Crystal; Space group; System; Functional; Calculated direct band gap [eV]
rhombohedral In6WO12; R-3; +2.4% uniaxial strain along [0001]; HSE06@PBE; 3.569
trigonal SrSnTeO6; P312; -; HSE06; 4.794